Simulation summary

NH3 on an amorphous SiO2 film surface with [OH] = 4.1 nm⁻², adsorbed without dissociation, 0.69/nm² by RPBE-D3//r2SCAN+rVV10 (remark: the same calculation in r2SCAN+rVV10 missed its lab check; one small patch, and a learned potential made the glass; the surface is metastable, as it has a lower form) -> adsorption energy (negative if bound) -0.86 eV
NbRh (Pmma), r2SCAN structure, axes b < c < a by r2SCAN + Boltzmann transport with a constant mean free path (remark: this method missed its lab check) -> ordinary weak-field Hall coefficient at 295 K (negative if electron-like) (field along a) 0.101 ×10⁻¹⁰ m³/C, ordinary weak-field Hall coefficient at 295 K (negative if electron-like) (field along b) 2.06 ×10⁻¹⁰ m³/C, ordinary weak-field Hall coefficient at 295 K (negative if electron-like) (field along c) 1.06 ×10⁻¹⁰ m³/C, ordinary weak-field Hall coefficient at 295 K (negative if electron-like) (averaged over directions) 1.07 ×10⁻¹⁰ m³/C
H-covered Si(001)-2×1, reaction Ga(CH3)3(g) + H* → Ga(CH3)2* + CH4(g) (exchange with a surface group; the two bonds swap partners) at a surface Si atom, 2.36 nm² cell by r2SCAN+rVV10 -> change in the cell's outward dipole (at the transition state, from the surface before the step) 0.23 e Å, Hirshfeld charge of the reacting Si atom (at the transition state) 0.01 e, Hirshfeld charge of the reacting H atom (at the transition state) 0.00 e, Hirshfeld charge of the reacting Ga atom (at the transition state) 0.36 e, Hirshfeld charge of the reacting C atom (at the transition state) -0.18 e, change in the cell's outward dipole (after the step, with any gaseous product gone, from the surface before the step) 0.18 e Å
argutite (GeO2), Al–vacancy complex (Al_Ge–Vac_O), charge +1, atom: Ge with 5 O at 1.77 to 1.88 Å, 2.1 Å from the defect by DFT (r2SCAN) -> Bader charge of Ge (ground state) 2.50 e, change in the Bader charge of Ge (from the perfect crystal) -0.08 e
solid Zn(C14H24N)(Et) (C14H24N has SMILES Cc1c(C)c(C)[c-](CCCN(C)C)c1C), molecular crystal, space group Pna21, 4 formula units per primitive cell by rev-vdW-DF2 -> mean Zn-C bond length 2.137 Å, mean Zn-N bond length 2.213 Å, shortest intermolecular C-H contact 2.58 Å, shortest intermolecular H-H contact 2.15 Å, shortest intermolecular C-C contact 3.50 Å
NbSi2 thermal ALD with alternating NbI5 and SiH4 pulses, NbI5 first, on Si-terminated NbSi2(10-12), doses: 10 Pa for 2 s then 100 Pa for 10 s, with 5 s purges by a mean-field microkinetic model on rev-vdW-DF2 (worse than guessing on published processes) (remark: this model missed its lab check; saturation is unsure, as dense layers rebuild the surface; rests on which adsorbates are assumed to crowd each other; the precursor may go on decomposing, so the real window may end far lower; by-products leave only because the model's crowding weakens their binding; near this end, the outcome rests on a by-product's vapour pressure, which is very unsure; near this end, growth may be false, as a reactant would probably just condense) -> lowest temperature of the ALD window (scanned from 50 to 400 °C) 75 °C
NH2/NH-terminated amorphous Si3N4 (4.3 NH2/nm², 4.3 NH/nm²), reaction RuO4 → RuO4* (in which the surface's Si-N bond parts) at a full inhibitor layer of butanoic acid (bound by nPrCOOH + NH2* → C4H7O2* + NH3; 4.3 per nm²), 1.16 nm² slab cell, gas phase at 10 Pa by transition-state theory on HSE06-D3(BJ)//r2SCAN+rVV10 (remark: not checked against measurements; from a constrained structure, not a true saddle; its edge-sharing tetrahedra may be unusually reactive; its electronic state is in doubt; one patch of a glass that a learned potential made; the slab has a lower form; with estimated vibrations) -> log10 of the rate constant of the reaction from the adsorbed state in s⁻¹ (250 °C) -35.2
tetragonal (P42/nmc) HfO2 with Sm on 12.5% of the cation sites and compensating vacancies on 3.12% of the O sites, stress-free, one quasi-random Hf28Sm4O62 cell by DFT (r2SCAN) (remark: the same calculation in r2SCAN+rVV10 missed its lab check; the tetragonal cell is distorted, and is tetragonal only on average; nearer to cubic than to tetragonal) -> mean static permittivity (at fixed strain) 29.3, lowest principal static permittivity (at fixed strain) 25.6, middle principal static permittivity (at fixed strain) 30.7, highest principal static permittivity (at fixed strain) 31.6
gaseous GaCl3(OMe2), name: trichloro(dimethyl ether)gallium by PBE0-D3(BJ)//ωB97X-D3(BJ) (remark: not checked against measurements) -> vertical ionization energy 10.56 eV, adiabatic ionization energy 10.00 eV, adiabatic electron affinity (the anion is in loosely held pieces) 1.21 eV, anion vertical detachment energy (the anion is in loosely held pieces) 3.42 eV
gas-phase ion-pair formation e⁻ + Rh(NH2)(chd) → Rh(chd)⁺ + NH2⁻ + e⁻, chd: 1,3-cyclohexadiene by B2GP-PLYP-D3(BJ)//ωB97X-D3(BJ) (remark: not checked against measurements) -> thermochemical threshold energy at 0 K 8.73 eV
gas-phase dissociative electron attachment e⁻ + MoOCl(OtBu) → MoCl(OtBu)⁻ + O by ωB97M-V//ωB97X-D3(BJ) (remark: not checked against measurements) -> thermochemical threshold energy at 0 K 5.20 eV
C in place of one Ni atom 3.3 Å below the Ni/Si-terminated NiSi(010) surface, axes b < a < c, C relaxes off the site by RPBE on rescaled rev-vdW-DF2 geometries (remark: the same calculation in rev-vdW-DF2 missed its lab check on pure metals) -> substitution energy (C taken from gaseous CH4 minus 2 H2, Ni returned to ferromagnetic solid Ni) 4.55 eV, segregation energy (from the like site 5.0 Å deep, negative if this site is favored) -0.24 eV
isolated neutral O–Ru atom pair, lowest potential curve found, separated-atom asymptote set to zero by scalar-relativistic LDA (remark: not checked against measurements) -> interaction energy (0.45 Å apart) 950.2 eV, interaction energy (0.5 Å apart) 703.2 eV, interaction energy (0.6 Å apart) 381.9 eV, interaction energy (0.7 Å apart) 203.8 eV, interaction energy (0.8 Å apart) 109.1 eV, interaction energy (0.9 Å apart) 58.13 eV
amorphous phase of InGaZnO4 (3 K/ps quench), In atom (bonded to 5 O; 3.86 Å from the defect) at interstitial H (charge +1; as a hydroxyl; nearest metals Zn at 2.4 Å, Zn at 2.5 Å, In at 2.6 Å, In at 2.8 Å and Ga at 3.3 Å) by DFT (r2SCAN) (remark: not checked against measurements; a learned potential made the glass; without the cell's charged background, about 0.2 eV higher per unit of positive charge; with the core hole its sign may differ) -> initial-state In 1s binding-energy shift (relative to its element's mean in the defect-free film) 0.18 eV, initial-state In 1s binding-energy shift (relative to the same atom without the defect) 0.18 eV
reaction Ir(Me-amd)(CO)* → Ir(CO)* + Me-amd* on Ir(111), Me-amd: N,N'-dimethylacetamidinate by rev-vdW-DF2 (remark: this method missed its lab check) -> activation barrier from the adsorbed reactant 0.23 eV
hydroxylated (111) surface of MgO with a bridging OH coverage of 13.1 nm⁻², Si atom (bonded to 4 Cl, and to O of the surface) of intact adsorbed SiCl4, adsorbate coverage of 1.09 per nm² by HSE06 ΔSCF on r2SCAN+rVV10 geometries (remark: not checked against measurements; a bond of the surface opens) -> core-level Si 2p3/2 binding-energy shift (relative to Si bonded to 4 Cl in gaseous SiCl4) -3.90 eV
ferroelectric LiTaO3 (R3c), Ga-for-Ta substitution by r2SCAN with HSE06 band edges (remark: the host's gap is unsure; the carriers probably lie mostly on the host's atoms) -> transition level above valence band (+3/-2) 1.33 eV, transition level below conduction band (+3/-2) 4.11 eV
thermal ALD of Ru on Ru(0001) from Ru(MeCp)2, then HCOOH, doses: 10 Pa for 2 s then 100 Pa for 10 s, with 5 s purges by a mean-field microkinetic model on RPBE//rev-vdW-DF2 (worse than guessing on published processes) (remark: this model missed its lab check; the model has no sink for the precursor's carbon, so any that stays limits growth; no growth of Ru; that may be false, as this functional puts deposition too far uphill) -> net Ru growth per cycle (100 °C) 0.00 atoms/nm², net Ru growth per cycle (200 °C) 0.00 atoms/nm², net Ru growth per cycle (300 °C) 0.00 atoms/nm², net Ru growth per cycle (400 °C) 0.00 atoms/nm²
amorphous In-Ga-Zn oxide (In:Ga:Zn = 4:1:1), O atom (bonded to 2 In and 1 Zn; 3.60 Å from the defect) at interstitial H (charge -1; as a hydroxyl; nearest metals Zn at 2.3 Å, Ga at 2.5 Å, In at 2.5 Å, Zn at 2.7 Å and Ga at 2.8 Å) by DFT (r2SCAN) (remark: such values missed their lab check; a learned potential made the glass; it may ionize in a larger cell; metals trap two of the electrons, and in HSE06 such forms are almost never as stable as charge +1) -> quadrupole coupling C_Q of ¹⁷O 4.07 MHz, field-gradient asymmetry η 0.36
gas-phase reaction HF + cyclo[NHSiH2NHSiH2] → NH2SiH2NHSiH2F, second reactant: a molecular model of a silazane ring of two Si; surface modeled: silicon nitride by transition-state theory with Eckart tunneling on ωB97M-V//ωB97X-D3(BJ) (remark: not checked against measurements; a structure keeps a stray imaginary mode) -> log10 of the rate constant in cm³ molecule⁻¹ s⁻¹ (100 °C, high-pressure limit) -17.8, log10 of the rate constant in cm³ molecule⁻¹ s⁻¹ (200 °C, high-pressure limit) -16.8, log10 of the rate constant in cm³ molecule⁻¹ s⁻¹ (300 °C, high-pressure limit) -16.1, log10 of the rate constant in cm³ molecule⁻¹ s⁻¹ (400 °C, high-pressure limit) -15.6
gaseous GeFI3, name: fluorotriiodogermane by ωB97M-V//ωB97X-D3(BJ) -> change in the cation's energy on relaxing from the neutral's geometry -0.49 eV, change in the anion's energy on relaxing from the neutral's geometry -1.03 eV
solid Zn2(S2CNEt2)2(Et)2, molecular crystal, space group P21/c, 2 formula units per primitive cell by r2SCAN-D4//rev-vdW-DF2 (remark: the same calculation in rev-vdW-DF2 missed its lab check on differences between like compounds; melting and decomposition are ignored; this method overstates metal-organics' vapor pressures, on average over tenfold) -> log10 of the vapor pressure in Pa (25 °C) -2.9, log10 of the vapor pressure in Pa (100 °C) 1.1, log10 of the vapor pressure in Pa (150 °C) 3.0, log10 of the vapor pressure in Pa (200 °C) 4.5, sublimation temperature at a vapor pressure of 1 Torr 398 K
isolated neutral Al–Kr atom pair, lowest-energy spin-unrestricted solution found by scalar-relativistic r2SCAN -> expectation value of S² (0.2 Å apart) 0.75, expectation value of S² (0.25 Å apart) 0.75, expectation value of S² (0.3 Å apart) 8.75, expectation value of S² (0.35 Å apart) 3.76, expectation value of S² (0.4 Å apart) 3.76, expectation value of S² (0.45 Å apart) 3.76
amorphous In-Zn-O with In:Zn = 1:1, In atom (bonded to 6 O; 3.35 Å from the defect) at an O vacancy holding one H (charge -1; as H on metal; the missing O was bonded to 2 In and 1 Zn; nearest metals In at 1.6 Å, In at 1.8 Å, Zn at 2.3 Å, In at 3.2 Å and In at 3.3 Å) by DFT (r2SCAN) (remark: such values missed their lab check, which had only other elements; a learned potential made the glass; the structure isn't a minimum in HSE06; it may ionize in a larger cell; metals trap two of the electrons, and in HSE06 such forms are almost never as stable as charge +1) -> quadrupole coupling C_Q of ¹¹⁵In -164 MHz, field-gradient asymmetry η 0.71